We ran r2SCAN molecular dynamics on the recoil ejection of Cl from the surface of α-cristobalite SiO2(101) with 4.9 single silanols per nm², then modified (added HCl: 1.2 per nm²) (kick along the outward normal to the Cl atom, which has no covalent bonds to the surface and is outermost, 1.63 nm² cell at 0 K) (remark: not checked against measurements; it's an ion on the surface but leaves neutral, so this includes moving an electron; from the kinematics of one elastic head-on hit from behind, so not a sputtering threshold) and found that its minimum He ion energy to give the threshold recoil is 16.7 eV, its minimum Ne ion energy to give the threshold recoil is 6.60 eV, its minimum Ar ion energy to give the threshold recoil is 6.13 eV, its minimum Kr ion energy to give the threshold recoil is 7.31 eV, its minimum Xe ion energy to give the threshold recoil is 9.12 eV and its minimum electron energy to give the threshold recoil is 90.6 keV.
When the gas-phase reaction BH2(nPr) → BH + C3H8 is calculated with r2SCAN-D4//PBE0-D3(BJ) (remark: not checked against measurements; the program warned about an electronic state), the reaction enthalpy at 298 K is 374.0 kJ/mol.
We ran r2SCAN on an O atom (bonded to 2 In and 1 Ga; 2.54 Å from the defect) at interstitial H (charge -1; as H on metal; nearest metals Zn at 1.7 Å, Zn at 1.8 Å, Zn at 1.9 Å, In at 3.3 Å and In at 3.3 Å) in amorphous In-Ga-Zn-O (In:Ga:Zn = 5:1:3) (remark: such values missed their lab check; a learned potential made the glass; usually not the lowest form at this charge) and found that its quadrupole coupling C_Q of ¹⁷O is 5.29 MHz and its field-gradient asymmetry η is 0.59.
When MoF3 adsorbed on Mo(321) is calculated with detailed balance with unit sticking on RPBE//rev-vdW-DF2 (remark: the same calculation in rev-vdW-DF2 missed its lab check on binding energies; some starts fell apart, so it may be short-lived), the log10 of the desorption rate constant in s⁻¹ (200 °C) is -21.1, the log10 of the desorption rate constant in s⁻¹ (300 °C) is -14.3 and the log10 of the desorption rate constant in s⁻¹ (400 °C) is -9.6.